Simulation summary

[r2SCAN] MgCd3Zn2Se6 in P3m1, +1.6% biaxial strain in the (11-20) plane: energy relative to the unstrained cell = 3.627 meV/atom, mean in-plane stress, positive in tension = 1.385 GPa
[MACE-MPA-0+D3(BJ) (machine-learned potential)] KPtO6I in P312, +0.75% biaxial strain in the (11-20) plane: energy relative to the unstrained cell = 0.510 meV/atom, mean in-plane stress, positive in tension = 0.688 GPa
[PET-OMAD-S (machine-learned potential)] Hf2 Sb3 Sn1 in #115, (100) biaxial strain, ε = +2.25%: energy relative to the unstrained cell = 9.888 meV/atom, mean in-plane stress, positive in tension = 2.939 GPa
[Tersoff (force field)] 21R-SiC in R3m, +3.6% uniaxial strain along [1-100]: energy relative to the unstrained cell = 18.25 meV/atom, uniaxial stress, positive in tension = 15.60 GPa